HSE06-D3(BJ)//r²SCAN+rVV10 run on a-Si3N4 with 4.3 NH2/nm² and 4.3 NH/nm², reaction [C5HF6O2]* + Hf(NMe2)4 → NMe2* + [C5HF6O2]Hf(NMe2)3 (Hf(NMe2)4 = tetrakis(dimethylamido)hafnium) at a full inhibitor layer of hexafluoroacetylacetone (enol) (bound by Hhfac + NH2* → C5HO2F6* + NH3; 1.7 per nm²), 1.16 nm² cell (remark: not checked against measurements; its edge-sharing tetrahedra may be unusually reactive; one patch of a glass that a learned potential made; the slab has a lower form) finished: transition-state energy relative to the separated reactants = 1.79 eV, transition-state energy relative to the adsorbed state = 2.38 eV, reaction energy to the adsorbed products, relative to the separated reactants = -1.88 eV, reaction energy from the separated reactants to the separated products = -0.91 eV